Computed values

r2SCAN+rVV10 gives C9H11Cl3N6Pt (space group P21/m) a volume per atom of 11.4 Å³/atom.

r²SCAN gives trigonal NaVTeO6 (space group P-31c) an n-type DOS effective mass of 2.6 m_0, a 300 K effective density of conduction-band states NC of 1.1e+20 cm⁻³, a gap to the next-higher conduction band of 0.00 eV, an effective mass (holes) of 5.2 m_0, an effective hole mass for density of states calculations of 16 m_0 and a Nv at 300 K of 1.7e+21 cm⁻³.

r2SCAN+rVV10 gives rhombohedral Y3MgIn3Te8 (space group R-3m) an unscreened free-electron (Drude) plasma energy of 2.14 eV, a minimum unscreened ħω_p over polarizations of 2.01 eV, an energy of the lowest plasmon mode of 14.57 eV, an αs (opaque sample) of 68 %, a visible light transmittance of a 10 nm film of 48 % and a width of the hyperbolic region of 0.00 eV.

r2SCAN+U+rVV10 gives monoclinic Na2Mn2(C2O4)(SO3)2·2H2O (space group C2/c) a max. atomic-sphere spin moment ms of 4.25 Bohr magnetons and an altermagnetic stabilisation energy, min E_other − min EAM of -0.6 meV per magnetic atom.

r²SCAN gives orthorhombic YMg4Al2 (space group Cmmm) a mean atoms-in-molecules (AIM) charge on Y of 1.57 e and a mean atoms-in-molecules (AIM) charge on Mg of 0.94 e.

r2SCAN+rVV10 gives tetragonal KPbLaCl6 (space group P42nm) an occupation n_4f per La atom of 0.2, an occupied La 4f band center relative to the valence band maximum of -1.08 eV, an occupation n_3p per Cl atom of 5.5 and an occupied Cl 3p band center relative to the valence band maximum of -1.36 eV.

r²SCAN predicts that monoclinic Cs2IrO2F4 (space group C2/m) has an occupation n_2p per F atom of 5.6 and an occupied F 2p band center relative to the valence band maximum of -4.60 eV.

r2SCAN+rVV10 gives monoclinic CsTlI4 (space group P21/c) an occupation n_5p per Cs atom of 6.0, an occupied Cs 5p band center relative to the valence band maximum of -7.56 eV, an occupation n_6s per Tl atom of 1.3, an occupied Tl 6s band center relative to the valence band maximum of -6.19 eV, an occupation n_6p per Tl atom of 1.6 and an occupation n_5p per I atom of 5.3.

r2SCAN+rVV10 gives alpha-ZnC2O4·2H2O a formation energy per atom of -1.24 eV atom⁻¹.

r²SCAN predicts that Cs2Cu3SnF12 (space group P21/c) has a ratio of bulk modulus to shear modulus of 1.74, a longitudinal sound velocity vL of 3.59 km/s, a speed of sound (transverse waves) of 2.04 km/s, an average elastic wave velocity vm of 2.27 km/s, a θD of 266 K and a minimum lattice thermal conductivity of 0.66 W/m-K.

r²SCAN predicts that monoclinic Ti2GaAl6 (space group C2/m) has an occupation n_3p per Al atom of 2.2 and an EF-referenced center of mass of the occupied Al 3p partial DOS of -3.93 eV.

r²SCAN gives orthorhombic Sc2CuGa3 (space group Fmmm) an average volume of scandium atoms by Bader partitioning of 11.7 Å3, an average volume of copper atoms by Bader partitioning of 17.6 Å3 and an average volume of gallium atoms by Bader partitioning of 20.4 Å3.